L12 Cu3Pd [Pm-3m], input structure: variant 2 in space group P4/mmm
functional: DFT (r2SCAN)
density of states N(E) averaged over approximately EF ± 0.2 eV: 0.344 states/eV per atom

InCd2As [P6_3/mmc], under an applied pressure of 2 GPa
functional: DFT-PBEsol
density of states N(E) averaged over approximately EF ± 0.2 eV: 0.352 states/eV per atom

WIr [P4/mmm]
functional: DFT-PBEsol
density of states N(E) averaged over approximately EF ± 0.2 eV: 0.445 states/eV per atom
average vF: 7.727 10⁵ m/s

SnAgLi2 [Fm-3m]
functional: DFT-PBE
density of states N(E) averaged over approximately EF ± 0.2 eV: 0.268 states/eV per atom
average vF: 11.16 10⁵ m/s

TiMo3N4 [P2/m], on the lattice of HfMo3N4
functional: SCAN
density of states N(E) averaged over approximately EF ± 0.2 eV: 0.473 states/eV per atom

Cu [Fd-3m]
functional: DFT-PBEsol
density of states N(E) averaged over approximately EF ± 0.2 eV: 0.328 states/eV per atom

Al3Cu3Ag2 [C2/m]
functional: DFT (r2SCAN)
density of states N(E) averaged over approximately EF ± 0.2 eV: 0.216 states/eV per atom

Fe5Mn [P-3m1], (0001)-plane biaxial strain: +1.5%, cell clamped out of plane
functional: DFT (LDA)
density of states N(E) averaged over approximately EF ± 0.2 eV: 1.250 states/eV per atom
spin polarisation near the Fermi level: 48.42 %
largest atomic spin magnetic moment: 2.083 μB

NbMoS2Se2 [P3m1]
functional: DFT-PBEsol
density of states N(E) averaged over approximately EF ± 0.2 eV: 0.469 states/eV per atom

FeB-type TiSi [Pnma], uniaxial strain ∥ [010]: +1.6%, transverse dimensions constant
functional: DFT-PBEsol
density of states N(E) averaged over approximately EF ± 0.2 eV: 0.300 states/eV per atom
E(ε) − E(0): 2.537 meV/atom
uniaxial tensile stress (negative in compression): 4.369 GPa

MoVP2 [P-6m2]
functional: DFT-PBE
density of states N(E) averaged over approximately EF ± 0.2 eV: 0.792 states/eV per atom

Ta3Hf2N5 [R-3m]
functional: LAK
density of states N(E) averaged over approximately EF ± 0.2 eV: 0.380 states/eV per atom

Nb2VTaS8, freestanding sheet, under an in-plane biaxial strain of +2.4%
functional: DFT-PBE
density of states N(E) averaged over approximately EF ± 0.2 eV: 0.560 states/eV per atom
spin polarisation near the Fermi level: 31.51 %
largest atomic spin magnetic moment: 1.485 μB
E(ε) − E(0): 9.928 meV/atom
mean in-plane 2D stress (positive = tensile): 2.035 N/m

SnNbSe2Te2 [P2/m], at the lattice parameters of NbPtSe2Te2
functional: rSCAN
density of states N(E) averaged over approximately EF ± 0.2 eV: 0.389 states/eV per atom

L12 Au3Li
functional: LDA+SOC
remark: doubtful
density of states N(E) averaged over approximately EF ± 0.2 eV: 0.275 states/eV per atom

CdIn2 [Fm-3m], on the lattice of AuIn2
functional: DFT (r2SCAN)
density of states N(E) averaged over approximately EF ± 0.2 eV: 0.333 states/eV per atom
average vF: 13.56 10⁵ m/s

Ni6FeMn [P4/mmm], (110) biaxial strain, ε = +1.2%
functional: PW91
density of states N(E) averaged over approximately EF ± 0.2 eV: 0.793 states/eV per atom
spin polarisation near the Fermi level: -37.39 %
largest atomic spin magnetic moment: 3.329 μB

WZr [Cmmm], at the lattice parameters of ZrTa
functional: DFT-PBEsol
density of states N(E) averaged over approximately EF ± 0.2 eV: 1.351 states/eV per atom
average vF: 4.688 10⁵ m/s
Hill shear modulus: 38.94 GPa
Hill-averaged Young's modulus: 106.4 GPa
Poisson's ratio νH in the Hill approximation: 0.366
polycrystalline longitudinal sound velocity: 3.958 km/s

WTiHfN3 [P3m1]
functional: DFT-PBE
density of states N(E) averaged over approximately EF ± 0.2 eV: 0.481 states/eV per atom

SbPS4 [P3m1]
functional: SCAN
density of states N(E) averaged over approximately EF ± 0.2 eV: 0.481 states/eV per atom

PbGaIr2 [P-6m2], at the lattice parameters of Ir2GaSb
functional: DFT-PBEsol
density of states N(E) averaged over approximately EF ± 0.2 eV: 0.496 states/eV per atom
average vF: 4.097 10⁵ m/s

Cu2I3 [R-3c], at 8 GPa
functional: AM05
density of states N(E) averaged over approximately EF ± 0.2 eV: 0.871 states/eV per atom

K2ZrWO6 [P4/mmm]
functional: DFT-PBEsol
density of states N(E) averaged over approximately EF ± 0.2 eV: 0.097 states/eV per atom

Li2Sc [I4/mmm], at the lattice parameters of ScAg2
functional: DFT-PBEsol
density of states N(E) averaged over approximately EF ± 0.2 eV: 0.899 states/eV per atom
average vF: 2.696 10⁵ m/s